Crystal & Symmetry & Case & Theory & Remark & Result \\
\hline
tetragonal Pt4In3Al intermetallic & No. 139 & - & PET-OMAD-S (machine-learned potential) & doubtful: this method may have relaxed the cell to another structure than the given one & shear modulus (Hill average) 32.70 GPa; Young's modulus (Hill average) 91.68 GPa \\
rhombohedral Hf3Si3N8 & No. 146 & - & PET-OMat-S (machine-learned potential) & - & shear modulus (Hill average) 78.60 GPa; Young's modulus (Hill average) 203.0 GPa; elastic constant C11 234.4 GPa; elastic constant C12 100.4 GPa; elastic constant C13 112.7 GPa; elastic constant C33 377.9 GPa \\
monoclinic Y3Pd2Hg4 intermetallic & No. 12 & - & PET-OMAD-S (machine-learned potential) & - & shear modulus (Hill average) 21.14 GPa; Young's modulus (Hill average) 58.33 GPa; Poisson's ratio (Hill average) 0.380; longitudinal speed of sound in a polycrystal 3.152 km/s; transverse speed of sound in a polycrystal 1.389 km/s; elastic Debye temperature 167.7 K \\
TaRhAl5 & P4/mmm & - & PET-OMAD-S (machine-learned potential) & - & shear modulus (Hill average) 64.16 GPa; Young's modulus (Hill average) 164.9 GPa; elastic constant C11 209.0 GPa; elastic constant C12 77.67 GPa; elastic constant C13 86.83 GPa; elastic constant C33 232.4 GPa \\
ScZrBi & I4/mmm & - & MACE-MPA-0 (machine-learned potential) & - & shear modulus (Hill average) 29.05 GPa; Young's modulus (Hill average) 76.90 GPa; elastic constant C11 99.47 GPa; elastic constant C12 64.29 GPa; elastic constant C13 53.57 GPa; elastic constant C33 112.9 GPa \\
YOBr & R-3m & on the lattice of YOCl & rev-vdW-DF2 & - & shear modulus (Hill average) 36.52 GPa; Young's modulus (Hill average) 95.13 GPa; elastic constant C11 148.8 GPa; elastic constant C12 64.85 GPa; elastic constant C13 47.49 GPa \\
tetragonal CoNiCu intermetallic & No. 129 & - & MACE-MPA-0 (machine-learned potential) & - & shear modulus (Hill average) 89.37 GPa; Young's modulus (Hill average) 231.4 GPa; elastic constant C11 315.4 GPa; elastic constant C12 79.99 GPa; elastic constant C13 152.4 GPa; elastic constant C33 296.5 GPa \\
orthorhombic MgLi2SiS4 & No. 39 & - & PET-OMat-S (machine-learned potential) & - & shear modulus (Hill average) 13.72 GPa; Young's modulus (Hill average) 35.83 GPa; highest zone-centre vibration of the computed cell 595.8 cm⁻¹; energy relative to the I-42m order 149.9 meV/atom; Poisson's ratio (Hill average) 0.306; longitudinal speed of sound in a polycrystal 5.054 km/s \\
Mn4NiIn5 & P4/mmm & - & PET-OMat-S (machine-learned potential) & - & shear modulus (Hill average) 36.58 GPa; Young's modulus (Hill average) 92.97 GPa; elastic constant C11 112.6 GPa; elastic constant C12 37.06 GPa; elastic constant C13 54.82 GPa; elastic constant C33 89.71 GPa \\
tetragonal CuAl3P2Se2 & No. 115 & - & MACE-MPA-0 (machine-learned potential) & - & shear modulus (Hill average) 32.37 GPa; Young's modulus (Hill average) 84.94 GPa; elastic constant C11 131.2 GPa; elastic constant C12 32.67 GPa; elastic constant C13 61.15 GPa; elastic constant C33 105.2 GPa \\
ReIr3 & P63/mmc & - & DFT-PBEsol & - & shear modulus (Hill average) 181.6 GPa; Young's modulus (Hill average) 473.0 GPa; elastic constant C11 685.6 GPa; elastic constant C12 240.1 GPa; elastic constant C13 248.2 GPa; elastic constant C33 743.7 GPa \\
Ga5As2Bi3 & I-4m2 & - & PET-MAD-S 1.6 (machine-learned potential) & - & shear modulus (Hill average) 30.43 GPa; Young's modulus (Hill average) 75.78 GPa; elastic constant C11 93.71 GPa; elastic constant C12 19.30 GPa; elastic constant C13 36.31 GPa; elastic constant C33 74.72 GPa \\
tetragonal InAlB2Sb4 & No. 121 & - & DFT-r2SCAN & - & shear modulus (Hill average) 41.06 GPa; Young's modulus (Hill average) 102.2 GPa; elastic constant C11 101.6 GPa; elastic constant C12 47.33 GPa; elastic constant C13 45.05 GPa; elastic constant C33 126.3 GPa \\
tetragonal WVPd4 intermetallic & No. 123 & - & PET-OMat-S (machine-learned potential) & - & shear modulus (Hill average) 76.19 GPa; Young's modulus (Hill average) 200.4 GPa; elastic constant C11 329.2 GPa; elastic constant C12 76.01 GPa; elastic constant C13 138.7 GPa; elastic constant C33 262.2 GPa \\
imiterite (Ag2HgS2) & - & - & DFT-r2SCAN & - & shear modulus (Hill average) 13.51 GPa; Young's modulus (Hill average) 37.68 GPa; Poisson's ratio (Hill average) 0.395; longitudinal speed of sound in a polycrystal 3.179 km/s; transverse speed of sound in a polycrystal 1.326 km/s \\
CdPb5S2Se4 & P1 & - & PET-MAD-S 1.6 (machine-learned potential) & - & shear modulus (Hill average) 20.89 GPa; Young's modulus (Hill average) 53.51 GPa; Poisson's ratio (Hill average) 0.281; longitudinal speed of sound in a polycrystal 3.001 km/s; transverse speed of sound in a polycrystal 1.657 km/s; elastic Debye temperature 181.4 K \\
Hg4Zn4Se7Te & P3m1 & - & Stillinger-Weber (force field) & - & shear modulus (Hill average) 21.35 GPa; Young's modulus (Hill average) 57.11 GPa; elastic constant C11 96.40 GPa; elastic constant C12 47.32 GPa; elastic constant C13 39.60 GPa; elastic constant C33 83.88 GPa \\
orthorhombic Co5Pt6 intermetallic & No. 71 & - & PET-OMat-S (machine-learned potential) & - & shear modulus (Hill average) 72.88 GPa; Young's modulus (Hill average) 188.3 GPa; Poisson's ratio (Hill average) 0.292; longitudinal speed of sound in a polycrystal 3.988 km/s; transverse speed of sound in a polycrystal 2.163 km/s; elastic Debye temperature 296.7 K \\
trigonal Ga2InAs2Sb & No. 156 & - & PET-OMAD-S (machine-learned potential) & - & shear modulus (Hill average) 26.41 GPa; Young's modulus (Hill average) 67.92 GPa; elastic constant C11 86.18 GPa; elastic constant C12 38.71 GPa; elastic constant C13 28.24 GPa; elastic constant C33 114.4 GPa \\
rock-salt YN & - & - & WC & - & shear modulus (Hill average) 128.2 GPa; Young's modulus (Hill average) 307.7 GPa; elastic constant C11 347.1 GPa; elastic constant C12 83.15 GPa; elastic constant C44 125.7 GPa; Poisson's ratio (Hill average) 0.200 \\
rhombohedral Mn3Sn2S2 (manganese tin sulfide) & No. 166 & - & SevenNet-l3i5 (machine-learned potential) & - & shear modulus (Hill average) 28.16 GPa; Young's modulus (Hill average) 77.16 GPa; elastic constant C11 150.7 GPa; elastic constant C12 75.50 GPa; elastic constant C13 71.90 GPa; elastic constant C33 150.2 GPa \\
hexagonal La6CuAgAl6Si4 & No. 189 & - & PET-MAD-S 1.6 (machine-learned potential) & - & shear modulus (Hill average) 24.27 GPa; Young's modulus (Hill average) 64.81 GPa; elastic constant C11 76.15 GPa; elastic constant C12 56.12 GPa; elastic constant C13 52.79 GPa; elastic constant C33 126.5 GPa \\
1T-Sc2CCl2 & P-3m1 & - & MACE-MPA-0+D3(BJ) (machine-learned potential) & - & shear modulus (Hill average) 31.38 GPa; Young's modulus (Hill average) 79.11 GPa; elastic constant C11 163.7 GPa; elastic constant C12 41.70 GPa; elastic constant C13 15.52 GPa; elastic constant C33 71.42 GPa \\
cubic ScNi4Li intermetallic & No. 216 & - & SevenNet-l3i5 (machine-learned potential) & - & shear modulus (Hill average) 58.43 GPa; Young's modulus (Hill average) 154.0 GPa; elastic constant C11 202.1 GPa; elastic constant C12 110.0 GPa; elastic constant C44 68.53 GPa; Poisson's ratio (Hill average) 0.318 \\
tetragonal Ni3IrPt4 intermetallic & No. 139 & - & SevenNet-l3i5 (machine-learned potential) & - & shear modulus (Hill average) 83.27 GPa; Young's modulus (Hill average) 225.0 GPa; elastic constant C11 384.9 GPa; elastic constant C12 158.7 GPa; elastic constant C13 219.0 GPa; elastic constant C33 304.4 GPa \\
hexagonal Ba3Sb2P & No. 189 & - & MACE-MPA-0 (machine-learned potential) & - & shear modulus (Hill average) 16.19 GPa; Young's modulus (Hill average) 41.44 GPa; elastic constant C11 51.07 GPa; elastic constant C12 23.77 GPa; elastic constant C13 20.41 GPa; elastic constant C33 51.56 GPa \\
tetragonal TaPt2Ni intermetallic & No. 139 & - & EAM (force field) & doubtful: it relaxed to a cell whose proportions differ from the given one's by over 8% & shear modulus (Hill average) 49.92 GPa; Young's modulus (Hill average) 138.9 GPa; elastic constant C11 256.8 GPa; elastic constant C12 226.4 GPa; elastic constant C13 187.3 GPa; elastic constant C33 227.4 GPa \\
monoclinic Hg3ZnTe4 (mercury zinc telluride) & No. 7 & - & MACE-MPA-0 (machine-learned potential) & - & shear modulus (Hill average) 15.11 GPa; Young's modulus (Hill average) 39.78 GPa; highest zone-centre vibration of the computed cell 149.6 cm⁻¹; energy relative to the I-42m order 3.518 meV/atom; Poisson's ratio (Hill average) 0.317; longitudinal speed of sound in a polycrystal 2.845 km/s \\
orthorhombic AlAsO4 & No. 20 & using the GaAsO4 cell parameters & SevenNet-l3i5+D3(BJ) (machine-learned potential) & - & shear modulus (Hill average) 22.56 GPa; Young's modulus (Hill average) 46.89 GPa; Poisson's ratio (Hill average) 0.039; longitudinal speed of sound in a polycrystal 3.864 km/s; transverse speed of sound in a polycrystal 2.676 km/s; elastic Debye temperature 354.7 K \\
rhombohedral Ba3ZnO4 (barium zinc oxide) & No. 167 & - & DFT-PBEsol & - & shear modulus (Hill average) 34.42 GPa; Young's modulus (Hill average) 90.21 GPa; elastic constant C11 142.2 GPa; elastic constant C12 61.68 GPa; elastic constant C13 52.77 GPa \\
trigonal Cd3Zn3SeTe5 & No. 156 & - & PET-MAD-S 1.6 (machine-learned potential) & - & shear modulus (Hill average) 17.58 GPa; Young's modulus (Hill average) 46.38 GPa; elastic constant C11 65.39 GPa; elastic constant C12 30.92 GPa; elastic constant C13 26.97 GPa; elastic constant C33 85.98 GPa \\
hexagonal Nb6FeSb2 (niobium iron antimonide) & No. 189 & - & MACE-MPA-0 (machine-learned potential) & - & shear modulus (Hill average) 49.72 GPa; Young's modulus (Hill average) 136.7 GPa; elastic constant C11 258.1 GPa; elastic constant C12 177.0 GPa; elastic constant C13 145.8 GPa; elastic constant C33 210.8 GPa \\